Task: estimate the HSE06 ΔSCF on r2SCAN geometries result for substitutional P on the Te site in zinc-blende cadmium(II) telluride (charge -1, atom: Cd with 1 P at 2.51 Å and 3 Te at 2.90 Å, 2.5 Å from the defect) (remark: such values missed their lab check, which had only other elements).
Answer: ΔBE(Cd 3d) vs. defect-free bulk -0.57 eV